Calculated properties

HfSeS (space group P3m1)
functional: r2SCAN+D4
energy of formation: -1.68 eV/atom

stannite Cu2ZnSiTe4 (space group I-42m)
functional: r2SCAN
lattice thermal conductivity along a at 300 K by the Boltzmann equation in r2SCAN: 8.95 W/(m K)
lattice thermal conductivity along b at 300 K by the Boltzmann equation in r2SCAN: 8.95 W/(m K)
lattice thermal conductivity along c at 300 K by the Boltzmann equation in r2SCAN: 7.13 W/(m K)
free path beyond which half of the heat is carried at 300 K by the Boltzmann equation in r2SCAN: 137.2 nm
mean lattice thermal conductivity with one isotope of each element at 300 K by the Boltzmann equation in r2SCAN: 8.56 W/(m K)
share of the heat-carrying phonons' scattering that is by four-phonon collisions at 300 K by the Boltzmann equation in r2SCAN: 15.1 %

Ca2Pd2In (space group C2/c)
functional: r2SCAN
phonon-limited resistivity at 300 K along the best direction: 12.28 μΩ cm

Pr<sub>3</sub>NiGa (space group Pmc2<sub>1</sub>), spin-orbit: if heavy
functional: phonons alone in r2SCAN, at 300 K
phonon-limited resistivity at 300 K in r2SCAN, with any correction for spin-orbit coupling: 204.79 μΩ cm
mean free path of electrons at 300 K in r2SCAN, with any correction for spin-orbit coupling: 1.1 nm

Cu3VO6 (space group Cmc21)
functional: r2SCAN+U
net moment: 0.00 μB/atom

CsH<sub>2</sub>PO<sub>3</sub> (cesium dihydrogen phosphite) (space group P2<sub>1</sub>/c)
functional: an optimally tuned hybrid (PBE-based, with a spin-orbit correction)
theoretical excess of the least direct gap over the band gap, by the optimally tuned hybrid: 0.00 eV

double perovskite Ba<sub>2</sub>ScTaO<sub>6</sub> (space group Fm-3m)
functional: r2SCAN
density: 7.09 g/cm³
energy above competing phases: -103 meV/atom
cohesive energy: 6.81 eV/atom

(10-1)-oriented Pm<sub>3</sub>CO<sub>2</sub> surface (space group C2/c)
functional: r2SCAN
work function: 1.75 eV

Bi<sub>3</sub>Te<sub>2</sub> (space group R-3m)
functional: r2SCAN+rVV10
net moment: 0.00 μB/atom

Ti<sub>4</sub>N<sub>5</sub> (space group I4/m), compare: mixture
functional: RPBE against the same mixture relaxed again
energy in RPBE above the mixture of its competing phases: 66 meV per atom

Mg2RuSi2 (space group C2/m)
functional: anisotropic Eliashberg theory in r2SCAN
superconducting temperature by anisotropic Eliashberg theory in r2SCAN: 0.3 K

Rh<sub>2</sub>Sn<sub>3</sub>S<sub>3</sub> (space group R-3)
functional: r2SCAN
volume: 20.9 Å³/atom